Relaxed structures from a DFT study of the etch step *GaF2 + HF(g) → *GaF2-F + H (on 1 N) (HF splitting its H-F bond) on GaN(0001), with three F for every four top Ga atoms

They can include metastable forms and reference structures, such as a clean host or a free molecule. Learned potentials proposed many of the starting structures, and made any amorphous part.

A slab (F10Ga48H10N48), relaxed in r2SCAN+rVV10 with the first 57 atoms held:
116
Lattice="11.0056 0 0 -5.5028 9.5311 0 0 0 27.5" pbc="T T F"
H 1.827 0.012 6
H -0.903 1.589 6
H 1.827 3.165 6
H 7.33 3.189 6
H 4.599 4.766 6
H 7.33 6.342 6
H 1.827 6.366 6
H -0.903 7.943 6
H 1.827 9.519 6
N 7.339 0.003 7.02
N 4.586 1.589 6.953
N 10.085 1.589 7.02
N 1.836 3.18 7.02
N 7.339 3.174 7.02
N -0.917 4.766 6.953
N 4.582 4.766 7.02
N -3.667 6.357 7.02
N 1.836 6.351 7.02
N -0.921 7.943 7.02
N 4.586 7.943 6.953
N -3.667 9.528 7.02
Ga 3.708 0.068 7.603
Ga 0.917 1.589 7.64
Ga 6.341 1.589 7.603
Ga 3.708 3.109 7.603
Ga -1.795 3.245 7.603
Ga 0.839 4.766 7.603
Ga 6.42 4.766 7.64
Ga -1.795 6.286 7.603
Ga 3.708 6.422 7.603
Ga 0.917 7.943 7.64
Ga 6.341 7.943 7.603
Ga 3.708 9.463 7.603
N 3.668 0 9.559
N 9.171 0 9.559
N 0.917 1.589 9.559
N 6.42 1.589 9.559
N -1.834 3.177 9.559
N 3.668 3.177 9.559
N 0.917 4.766 9.559
N 6.42 4.766 9.559
N -1.834 6.354 9.559
N 3.668 6.354 9.559
N -4.586 7.943 9.559
N 0.917 7.943 9.559
Ga 1.834 0 10.197
Ga 7.337 0 10.197
Ga -0.917 1.589 10.197
Ga 4.586 1.589 10.197
Ga 1.834 3.177 10.197
Ga 7.337 3.177 10.197
Ga -0.917 4.766 10.197
Ga 4.586 4.766 10.197
Ga -3.669 6.354 10.197
Ga 1.834 6.354 10.197
Ga -0.917 7.943 10.197
Ga 4.586 7.943 10.197
N 4.603 1.576 12.139
N 1.838 3.16 12.109
N 7.318 3.182 12.125
N -0.943 4.761 12.118
N 4.548 4.768 12.124
N -3.654 6.368 12.127
N 1.834 6.363 12.137
N -0.886 7.942 12.144
N -3.671 9.522 12.147
N 7.359 0.005 12.175
N -0.918 1.604 12.162
N 4.583 7.936 12.183
Ga 0.901 4.753 12.705
Ga 6.39 4.784 12.705
Ga 9.198 0.012 12.846
Ga 0.93 1.591 12.786
Ga 6.432 1.597 12.816
Ga 3.665 3.154 12.761
Ga 9.136 3.198 12.8
Ga 3.648 6.343 12.842
Ga -1.813 6.359 12.78
Ga 0.944 7.943 12.833
Ga 6.425 7.931 12.819
Ga -1.826 9.521 12.782
N 0.859 4.704 14.577
N 6.319 4.844 14.586
N 0.959 1.593 14.732
N 3.646 3.106 14.696
N -1.792 6.367 14.73
N -1.806 9.507 14.713
N 9.255 0.051 14.843
N 6.444 1.631 14.785
N 9.059 3.232 14.754
N 3.613 6.316 14.826
N -4.553 7.9 14.796
N 0.984 7.937 14.807
Ga 4.602 1.577 15.329
Ga -0.862 1.742 15.322
Ga 1.815 3.24 15.329
Ga 7.384 6.263 15.264
Ga 7.389 0.035 15.417
Ga 7.201 3.348 15.386
Ga 4.533 4.679 15.372
Ga -0.882 4.758 15.446
Ga 1.73 6.198 15.411
Ga -0.865 7.927 15.353
Ga 4.599 7.909 15.435
Ga -3.644 9.52 15.362
F 2.507 4.512 16.647
F 7.951 4.952 16.64
F -0.208 3.059 16.654
F 5.52 3.639 16.677
F 0.141 5.975 16.672
F 1.82 0.143 17.119
F 7.39 0.178 17.175
F 4.51 1.147 17.169
F 4.672 7.606 17.17
F -1.009 8.393 17.176
H 4.468 0.018 17.29

A slab (F10Ga48H10N48), relaxed in r2SCAN+rVV10 with the first 57 atoms held:
116
Lattice="11.0056 0 0 -5.5028 9.5311 0 0 0 27.5" pbc="T T F"
H 1.827 0.012 6
H -0.903 1.589 6
H 1.827 3.165 6
H 7.33 3.189 6
H 4.599 4.766 6
H 7.33 6.342 6
H 1.827 6.366 6
H -0.903 7.943 6
H 1.827 9.519 6
N 7.339 0.003 7.02
N 4.586 1.589 6.953
N 10.085 1.589 7.02
N 1.836 3.18 7.02
N 7.339 3.174 7.02
N -0.917 4.766 6.953
N 4.582 4.766 7.02
N -3.667 6.357 7.02
N 1.836 6.351 7.02
N -0.921 7.943 7.02
N 4.586 7.943 6.953
N -3.667 9.528 7.02
Ga 3.708 0.068 7.603
Ga 0.917 1.589 7.64
Ga 6.341 1.589 7.603
Ga 3.708 3.109 7.603
Ga -1.795 3.245 7.603
Ga 0.839 4.766 7.603
Ga 6.42 4.766 7.64
Ga -1.795 6.286 7.603
Ga 3.708 6.422 7.603
Ga 0.917 7.943 7.64
Ga 6.341 7.943 7.603
Ga 3.708 9.463 7.603
N 3.668 0 9.559
N 9.171 0 9.559
N 0.917 1.589 9.559
N 6.42 1.589 9.559
N -1.834 3.177 9.559
N 3.668 3.177 9.559
N 0.917 4.766 9.559
N 6.42 4.766 9.559
N -1.834 6.354 9.559
N 3.668 6.354 9.559
N -4.586 7.943 9.559
N 0.917 7.943 9.559
Ga 1.834 0 10.197
Ga 7.337 0 10.197
Ga -0.917 1.589 10.197
Ga 4.586 1.589 10.197
Ga 1.834 3.177 10.197
Ga 7.337 3.177 10.197
Ga -0.917 4.766 10.197
Ga 4.586 4.766 10.197
Ga -3.669 6.354 10.197
Ga 1.834 6.354 10.197
Ga -0.917 7.943 10.197
Ga 4.586 7.943 10.197
N 4.608 1.58 12.128
N 1.832 3.148 12.105
N -0.934 4.737 12.118
N 4.578 4.793 12.105
N -3.672 6.382 12.108
N 1.825 6.357 12.149
N -0.893 7.951 12.132
N 1.834 -0.001 12.157
N -0.915 1.591 12.183
N 7.336 3.179 12.155
N 4.587 7.939 12.174
N 1.826 9.527 12.184
Ga 3.678 3.183 12.689
Ga 0.909 4.735 12.721
Ga 6.414 4.798 12.725
Ga -1.83 6.352 12.701
Ga 3.679 0.002 12.784
Ga 0.934 1.586 12.832
Ga 6.419 1.602 12.845
Ga 9.156 3.179 12.839
Ga 3.653 6.351 12.822
Ga -4.578 7.944 12.84
Ga 3.665 9.524 12.827
Ga 0.916 7.928 12.858
N 3.699 3.208 14.569
N 0.879 4.644 14.611
N 6.385 4.888 14.611
N -1.815 6.334 14.586
N 3.719 0.008 14.719
N 0.962 1.589 14.808
N 6.412 1.646 14.836
N 3.619 6.326 14.798
N -4.553 7.942 14.819
N 3.666 9.525 14.793
N 9.13 3.192 14.871
N 0.909 7.885 14.865
Ga -0.907 1.591 15.34
Ga 4.528 1.665 15.344
Ga 1.958 3.193 15.336
Ga 4.593 4.72 15.297
Ga -0.905 4.83 15.313
Ga 7.319 0.004 15.432
Ga 7.219 3.367 15.431
Ga 1.747 6.159 15.418
Ga -3.564 6.343 15.352
Ga -0.983 7.882 15.351
Ga 4.583 7.909 15.408
Ga -3.58 9.519 15.465
F 5.488 3.591 16.647
F 2.469 4.607 16.643
F 3.186 1.78 16.687
F 7.951 4.955 16.66
F -0.046 5.901 16.674
F -2.328 7.836 16.694
F 7.163 0.093 17.188
F -0.632 1.49 17.183
F 4.564 7.692 17.161
F 1.194 0.076 17.27
H 0.351 0.706 17.35

A slab (F10Ga48H10N48), relaxed in r2SCAN+rVV10 with the first 57 atoms held:
116
Lattice="11.0056 0 0 -5.5028 9.5311 0 0 0 27.5" pbc="T T F"
H 1.827 0.012 6
H -0.903 1.589 6
H 1.827 3.165 6
H 7.33 3.189 6
H 4.599 4.766 6
H 7.33 6.342 6
H 1.827 6.366 6
H -0.903 7.943 6
H 1.827 9.519 6
N 7.339 0.003 7.02
N 4.586 1.589 6.953
N 10.085 1.589 7.02
N 1.836 3.18 7.02
N 7.339 3.174 7.02
N -0.917 4.766 6.953
N 4.582 4.766 7.02
N -3.667 6.357 7.02
N 1.836 6.351 7.02
N -0.921 7.943 7.02
N 4.586 7.943 6.953
N -3.667 9.528 7.02
Ga 3.708 0.068 7.603
Ga 0.917 1.589 7.64
Ga 6.341 1.589 7.603
Ga 3.708 3.109 7.603
Ga -1.795 3.245 7.603
Ga 0.839 4.766 7.603
Ga 6.42 4.766 7.64
Ga -1.795 6.286 7.603
Ga 3.708 6.422 7.603
Ga 0.917 7.943 7.64
Ga 6.341 7.943 7.603
Ga 3.708 9.463 7.603
N 3.668 0 9.559
N 9.171 0 9.559
N 0.917 1.589 9.559
N 6.42 1.589 9.559
N -1.834 3.177 9.559
N 3.668 3.177 9.559
N 0.917 4.766 9.559
N 6.42 4.766 9.559
N -1.834 6.354 9.559
N 3.668 6.354 9.559
N -4.586 7.943 9.559
N 0.917 7.943 9.559
Ga 1.834 0 10.197
Ga 7.337 0 10.197
Ga -0.917 1.589 10.197
Ga 4.586 1.589 10.197
Ga 1.834 3.177 10.197
Ga 7.337 3.177 10.197
Ga -0.917 4.766 10.197
Ga 4.586 4.766 10.197
Ga -3.669 6.354 10.197
Ga 1.834 6.354 10.197
Ga -0.917 7.943 10.197
Ga 4.586 7.943 10.197
N 1.862 0.002 12.127
N -0.911 1.59 12.146
N 1.857 3.17 12.129
N -0.922 4.73 12.117
N 7.309 6.344 12.129
N 1.826 6.378 12.113
N -0.92 7.926 12.142
N 4.597 7.967 12.112
N 4.583 1.597 12.184
N 7.344 3.189 12.182
N 4.583 4.769 12.159
N 1.81 9.524 12.152
Ga 0.922 4.769 12.704
Ga -1.851 6.313 12.726
Ga 3.665 6.393 12.739
Ga 0.938 1.581 12.766
Ga 6.426 1.595 12.818
Ga -1.818 3.164 12.849
Ga 3.666 3.198 12.848
Ga 6.405 4.775 12.848
Ga 0.898 7.931 12.828
Ga -4.58 7.96 12.757
Ga -1.82 9.51 12.816
Ga 3.657 9.529 12.776
N 0.942 4.776 14.59
N -1.887 6.21 14.618
N 3.636 6.496 14.633
N 9.134 0.002 14.695
N 0.991 1.57 14.685
N -4.56 7.995 14.684
N 6.431 1.601 14.79
N 6.375 4.802 14.833
N 0.861 7.899 14.81
N -1.785 9.47 14.79
N -1.78 3.135 14.862
N 3.663 3.229 14.875
Ga 4.6 1.588 15.321
Ga 1.841 6.294 15.316
Ga -3.672 6.427 15.339
Ga -0.813 1.49 15.373
Ga 1.756 3.225 15.353
Ga 7.348 3.204 15.425
Ga -0.807 4.757 15.364
Ga 4.494 4.984 15.444
Ga -1.009 7.73 15.394
Ga 4.652 8.003 15.389
Ga -3.639 9.528 15.382
Ga 1.823 9.501 15.373
F 10.739 0.083 16.659
F 0.424 3.245 16.705
F 2.74 5.176 16.665
F -0.265 6.136 16.651
F 5.228 6.543 16.666
F -2.709 7.514 16.669
F 1.971 9.294 17.123
F 2.25 0.664 17.177
F 4.397 1.431 17.187
F 7.351 3.362 17.184
H 3.278 0.998 17.307

A slab (F10Ga48H10N48), relaxed in r2SCAN+rVV10 with the first 57 atoms held:
116
Lattice="11.0056 0 0 -5.5028 9.5311 0 0 0 27.5" pbc="T T F"
H 1.827 0.012 6
H -0.903 1.589 6
H 1.827 3.165 6
H 7.33 3.189 6
H 4.599 4.766 6
H 7.33 6.342 6
H 1.827 6.366 6
H -0.903 7.943 6
H 1.827 9.519 6
N 7.339 0.003 7.02
N 4.586 1.589 6.953
N 10.085 1.589 7.02
N 1.836 3.18 7.02
N 7.339 3.174 7.02
N -0.917 4.766 6.953
N 4.582 4.766 7.02
N -3.667 6.357 7.02
N 1.836 6.351 7.02
N -0.921 7.943 7.02
N 4.586 7.943 6.953
N -3.667 9.528 7.02
Ga 3.708 0.068 7.603
Ga 0.917 1.589 7.64
Ga 6.341 1.589 7.603
Ga 3.708 3.109 7.603
Ga -1.795 3.245 7.603
Ga 0.839 4.766 7.603
Ga 6.42 4.766 7.64
Ga -1.795 6.286 7.603
Ga 3.708 6.422 7.603
Ga 0.917 7.943 7.64
Ga 6.341 7.943 7.603
Ga 3.708 9.463 7.603
N 3.668 0 9.559
N 9.171 0 9.559
N 0.917 1.589 9.559
N 6.42 1.589 9.559
N -1.834 3.177 9.559
N 3.668 3.177 9.559
N 0.917 4.766 9.559
N 6.42 4.766 9.559
N -1.834 6.354 9.559
N 3.668 6.354 9.559
N -4.586 7.943 9.559
N 0.917 7.943 9.559
Ga 1.834 0 10.197
Ga 7.337 0 10.197
Ga -0.917 1.589 10.197
Ga 4.586 1.589 10.197
Ga 1.834 3.177 10.197
Ga 7.337 3.177 10.197
Ga -0.917 4.766 10.197
Ga 4.586 4.766 10.197
Ga -3.669 6.354 10.197
Ga 1.834 6.354 10.197
Ga -0.917 7.943 10.197
Ga 4.586 7.943 10.197
N 4.608 1.581 12.127
N 1.831 3.149 12.108
N -0.936 4.737 12.118
N 4.576 4.791 12.107
N -3.673 6.383 12.109
N 1.827 6.357 12.148
N -0.892 7.949 12.129
N 1.832 0 12.156
N -0.914 1.591 12.185
N 7.337 3.179 12.154
N 4.588 7.938 12.177
N 1.826 9.528 12.183
Ga 3.678 3.18 12.694
Ga 0.908 4.737 12.716
Ga 6.413 4.798 12.722
Ga -1.831 6.354 12.701
Ga 3.678 0.001 12.777
Ga 0.936 1.584 12.835
Ga 6.419 1.602 12.844
Ga 9.156 3.179 12.84
Ga 3.653 6.35 12.825
Ga -4.578 7.946 12.844
Ga 3.665 9.523 12.828
Ga 0.917 7.929 12.855
N 3.696 3.2 14.579
N 0.874 4.652 14.604
N 6.383 4.886 14.607
N -1.818 6.338 14.588
N 3.723 0.003 14.702
N 0.966 1.59 14.816
N 6.414 1.646 14.834
N 3.618 6.322 14.805
N -4.551 7.946 14.826
N 3.667 9.525 14.795
N 9.129 3.193 14.873
N 0.911 7.887 14.859
Ga -0.905 1.591 15.341
Ga 4.53 1.651 15.343
Ga 1.946 3.203 15.322
Ga 4.594 4.715 15.3
Ga -0.909 4.833 15.313
Ga -3.569 6.341 15.345
Ga -0.98 7.886 15.348
Ga 7.319 0.005 15.432
Ga 7.217 3.366 15.431
Ga 1.742 6.164 15.416
Ga 4.584 7.909 15.412
Ga -3.563 9.52 15.485
F 2.454 4.582 16.646
F 3.231 1.71 16.706
F 5.501 3.6 16.651
F 7.954 4.97 16.659
F -0.039 5.912 16.669
F -2.317 7.873 16.696
F 7.141 0.085 17.186
F -0.642 1.489 17.187
F 4.547 7.699 17.165
F 1.185 0.077 17.278
H 0.341 0.707 17.355
